Calculated properties

## Na2TaNbO6 [P4/m]
DFT (PBEsol) results
mean electronic relative permittivity: 5.785

## BaSrTi2O6 [Fm-3m]
DFT (PBEsol) results
mean electronic relative permittivity: 6.561
long-wavelength refractive index (mean over directions): 2.562
birefringence (extraordinary less ordinary index): 0.000
measured: Ba0.5Sr0.5TiO3 (alloy, Pm-3m): electronic permittivity 5.72 (298 K, square of refractive index, film deposited at 40% OMR, refractive index squared); Ba0.5Sr0.5TiO3 (alloy, perovskite, Pm-3m): refractive index 2.19 (film, at 850 nm, average over 800-900 nm, Swanepoel envelope)